Computed values

At the DFT-r2SCAN level, AlPO4 (space group I-4) shows a largest longitudinal e of 0.22 C/m², a largest longitudinal d of 4.2 pC/N, a largest shear d of 9.5 pC/N, a size of hydrostatic d of 0.0 pC/N, a largest longitudinal g of 124 mV m/N and a largest thickness coupling k2 of 2.5 %.
According to r2SCAN and HSE06, Gd2Ge2O7 (space group P1, No. 1) has a largest longitudinal e of 0.87 C/m², a largest longitudinal d of 13.6 pC/N, a largest shear d of 29.8 pC/N, a size of hydrostatic d of 0.8 pC/N, a largest longitudinal g of 81.2 mV m/N and a largest thickness coupling k2 of 2.8 %.
At the DFT-r2SCAN level, Dy4Na5Si4O16F (space group I-4, No. 82) shows a largest longitudinal e of 0.16 C/m², a largest longitudinal d of 1.7 pC/N, a largest shear d of 7.2 pC/N, a size of hydrostatic d of 0.0 pC/N, a largest longitudinal g of 17.2 mV m/N and a largest thickness coupling k2 of 0.1 %.
At the r2SCAN+rVV10 and r2SCAN level, InAgTeSe (space group Cc, No. 9) shows a largest longitudinal e of 0.20 C/m², a largest longitudinal d of 5.2 pC/N, a largest shear d of 10.8 pC/N, a size of hydrostatic d of 0.6 pC/N, a largest longitudinal g of 48.7 mV m/N and a largest thickness coupling k2 of 0.5 %.
According to DFT-r2SCAN, SnIn2CaO6 (space group R3, No. 146) has a largest longitudinal e of 0.29 C/m², a largest longitudinal d of 2.6 pC/N, a largest shear d of 5.0 pC/N, a size of hydrostatic d of 0.2 pC/N, a largest longitudinal g of 26.7 mV m/N and a largest thickness coupling k2 of 0.3 %.
According to DFT-r2SCAN, Mg2Si2As3P (space group C2, No. 5) has a largest longitudinal e of 0.17 C/m², a largest longitudinal d of 2.0 pC/N, a largest shear d of 5.6 pC/N, a size of hydrostatic d of 0.1 pC/N, a largest longitudinal g of 21.5 mV m/N and a largest thickness coupling k2 of 0.2 %.
According to r2SCAN+rVV10 and PBEsol+U, MnZnTe2 (space group P-4m2, No. 115) has a largest longitudinal e of 0.04 C/m², a largest longitudinal d of 0.9 pC/N, a largest shear d of 3.2 pC/N, a size of hydrostatic d of 0.0 pC/N, a largest longitudinal g of 9.8 mV m/N and a largest thickness coupling k2 of 0.0 %.
According to r2SCAN+rVV10 and r2SCAN, Hg2MgTe3 (space group Cc, No. 9) has a largest longitudinal e of 0.12 C/m², a largest longitudinal d of 3.3 pC/N, a largest shear d of 7.2 pC/N, a size of hydrostatic d of 0.2 pC/N, a largest longitudinal g of 24.3 mV m/N and a largest thickness coupling k2 of 0.2 %.
At the r2SCAN+rVV10 and r2SCAN level, AlAsS4 (space group I222, No. 23) shows a largest longitudinal e of 0.05 C/m², a size of hydrostatic d of 0.0 pC/N, a largest thickness coupling k2 of 0.3 %, a largest clamped film e31f of 0.18 C/m² and a largest harvesting figure of 0.84 GPa.
According to DFT-r2SCAN, Tb4Na5Si4O16F (space group I-4, No. 82) has a largest longitudinal e of 0.16 C/m², a largest longitudinal d of 1.8 pC/N, a largest shear d of 7.3 pC/N, a size of hydrostatic d of 0.0 pC/N, a largest longitudinal g of 17.5 mV m/N and a largest thickness coupling k2 of 0.1 %.
At the r2SCAN+U and HSE06 level, V9S8 (space group P1, No. 1) shows a largest longitudinal e of 1.81 C/m², a largest longitudinal d of 21.5 pC/N, a largest shear d of 37.8 pC/N, a size of hydrostatic d of 6.6 pC/N, a largest longitudinal g of 68.6 mV m/N and a largest thickness coupling k2 of 8.5 %.
According to DFT-r2SCAN, CuAu-type In0.5Ga0.5P has a largest longitudinal e of 0.08 C/m², a largest longitudinal d of 0.7 pC/N, a largest shear d of 1.6 pC/N, a size of hydrostatic d of 0.0 pC/N, a largest longitudinal g of 6.7 mV m/N and a largest thickness coupling k2 of 0.0 %.
According to DFT-r2SCAN, SrAl2O(BO3)2 (space group R32) has a largest longitudinal e of 0.39 C/m², a largest longitudinal d of 3.6 pC/N, a largest shear d of 10.5 pC/N, a size of hydrostatic d of 0.0 pC/N, a largest longitudinal g of 64.9 mV m/N and a largest thickness coupling k2 of 1.5 %.
According to r2SCAN+U and PBEsol+U, MoBaO3 (space group C222_1, No. 20) has a largest longitudinal e of 0.20 C/m², a largest longitudinal d of 2.3 pC/N, a largest shear d of 7.9 pC/N, a size of hydrostatic d of 0.0 pC/N, a largest longitudinal g of 7.9 mV m/N and a largest thickness coupling k2 of 0.1 %.
At the DFT-r2SCAN level, Ga3LaCaOS6 (space group P2_1, No. 4) shows a largest longitudinal e of 0.23 C/m², a largest longitudinal d of 3.3 pC/N, a largest shear d of 5.2 pC/N, a size of hydrostatic d of 2.0 pC/N, a largest longitudinal g of 32.9 mV m/N and a largest thickness coupling k2 of 0.5 %.
According to DFT-r2SCAN, AlScCO (space group P6_3mc, No. 186) has a largest longitudinal e of 1.49 C/m², a largest longitudinal d of 5.2 pC/N, a largest shear d of 6.1 pC/N, a size of hydrostatic d of 0.7 pC/N, a largest longitudinal g of 40.6 mV m/N and a largest thickness coupling k2 of 4.8 %.